Computed values

When RnF4 (P2_1/c) is calculated with r²SCAN+rVV10, the enthalpy of formation is -1.1 eV per atom.
When MnNiSb4 (P2/m) is calculated with r2SCAN, the elastic constant C46 is -6.0 GPa.
When Ca5MnSe6 (C2/m) is calculated with r²SCAN+rVV10, the slope of E_g versus pressure is -52.6 meV/GPa, the computed volume deformation potential of the band gap a_V is 2.97 eV, the computed direct band gap deformation potential ∂E_g,dir/∂ln V is 3.05 eV, the log-log slope of magnetic moment versus volume is 0.02 and the bulk modulus is 56.5 GPa.
When Ta8Fe (I4/mmm) is calculated with r2SCAN, the bulk elastic modulus is 193 GPa.
When Li2CePrO2Te2 (P4mm) is calculated with r2SCAN, the Ce–O nearest-neighbor distance is 2.38 angstrom, the Pr–O nearest-neighbor distance is 2.40 angstrom and the Li–Te nearest-neighbor distance is 2.73 angstrom.
We ran r2SCAN on α-PdBi2 (C2/m) and found that its elastic constant C44 is 22.7 GPa, its elastic constant C55 is 11.4 GPa, its elastic constant C66 is 21.6 GPa, its elastic constant C15 is -1.0 GPa, its elastic constant C25 is -1.3 GPa and its elastic constant C35 is -1.7 GPa.
When LiFeN (Pnma) is calculated with r²SCAN + spin-orbit coupling, the orbital magnetic moment of iron with spins along the b axis is 0.035 Bohr magnetons and the orbital magnetic moment of iron with spins along c is 0.028 Bohr magnetons.
When Ag2HgGeSe2S2 (C2) is calculated with r²SCAN+rVV10, the m_h* (25° from c*) is 0.95 m_e, the effective mass of holes in the b direction is 1.1 m_e and the m_h* at 7° from [10−1] is 1.6 m_e.
When Cr4AlC2P (P-6m2) is calculated with r2SCAN, the occupation n_3d per Cr atom is 5.1, the chromium 3d band centre (filled states only, Fermi level at zero) is -2.72 eV, the occupation n_3p per Al atom is 2.2, the aluminum 3p band centre (filled states only, Fermi level at zero) is -3.63 eV, the occupation n_2p per C atom is 3.3 and the carbon 2p band centre (filled states only, Fermi level at zero) is -4.69 eV.
When ScMgSn (P6_3/mmc) is calculated with r2SCAN, the imaginary part of the interband dielectric function at 0.5 eV is 44, the imaginary part of the interband dielectric function at 0.75 eV is 38, the imaginary part of the interband dielectric function at 1 eV is 27, the imaginary part of the interband dielectric function at 1.25 eV is 27, the imaginary part of the interband dielectric function at 1.5 eV is 23 and the imaginary part of the interband dielectric function at 2 eV is 14.
We ran r²SCAN+rVV10 on Pb4O2SBr2 (C2/m) and found that its S quadrupolar coupling constant C_Q (absolute value) is 10.3 MHz, its max. NQR freq. (S) is 5.18 MHz, its electric field gradient V_zz at Br is 3.42 ×10²¹ V/m², its bromine electric field gradient (EFG) asymmetry parameter is 0.39, its Br quadrupolar coupling constant C_Q (absolute value) is 25.5 MHz and its max. NQR freq. (Br) is 13.1 MHz.
We ran r²SCAN+rVV10 on Au2GaTe3 (Cc) and found that its Ga–Te nearest-neighbor distance is 2.62 angstrom and its Au–Te nearest-neighbor distance is 2.67 angstrom.
We ran r2SCAN on LaY2Sn (Cmcm) and found that its net magnetic moment μ is 0.2 μ_B/atom.
We ran r2SCAN on BaAu2InGe (P4/nmm) and found that its G is 26.0 GPa, its Young's modulus E is 69.3 GPa, its negative ratio of transverse to axial strain is 0.33, its crystallographic density D_x is 9.84 g cm⁻³, its bulk modulus is 68.7 GPa and its A_U is 0.54.
We ran HSE06 on NaPu3Br8 (R-3m) and found that its computed band gap is 0.0 eV.
When SrYSi2 (Amm2) is calculated with r2SCAN, the mean Bader basin volume V_Bader of Sr is 19.3 Å^3, the mean Bader basin volume V_Bader of Y is 19.3 Å^3 and the mean Bader basin volume V_Bader of Si is 29.7 Å^3.
We ran r2SCAN on Rb2Zn3AcF12 (R-3m) and found that its computed band gap is 0.0 eV.
We ran r²SCAN+U+rVV10 on C6H8FeKN3O10 (P2/c) and found that its electric field gradient V_zz at K is 1.15 ×10²¹ V/m², its potassium electric field gradient (EFG) asymmetry parameter is 0.13, its K quadrupolar coupling constant C_Q (absolute value) is 1.67 MHz, its max. NQR freq. (K) is 0.838 MHz, its electric field gradient V_zz at Fe is 22.6 ×10²¹ V/m² and its iron electric field gradient (EFG) asymmetry parameter is 0.11.
We ran r2SCAN on K4SrPu3O12 (Im-3m) and found that its net magnetic moment μ is 0.3 μ_B/atom.
When CoZn8 (I4/mmm) is calculated with r2SCAN, the G is 29.6 GPa, the Young's modulus E is 81.1 GPa, the negative ratio of transverse to axial strain is 0.37, the crystallographic density D_x is 8.00 g cm⁻³, the bulk modulus is 103 GPa and the A_U is 7.4.
When Tl2AgU2Se6 (C2/m) is calculated with r²SCAN+rVV10, the net magnetic moment μ is 0.0 μ_B/atom.
We ran r²SCAN+rVV10 on the 119Sn Mössbauer effect in Rb4SnS4 (P-43n) and found that its site-averaged isomer shift δ_IS (CaSnO3 or SnO2 reference) is 1.25 mm/s.
We ran r2SCAN on Ca5CuAg4 (P4/mmm) and found that its maximum ρλ over the transport axes is 10.3 ×10⁻¹⁶ Ω m².
When W2MoMnB4 (Pmm2) is calculated with r2SCAN, the optical absorption per unit volume of a small spherical particle in water between 400 and 700 nm is 14 μm²/μm³ and the optical absorption per unit volume of a small spherical particle in water between 700 and 1350 nm is 4.4 μm²/μm³.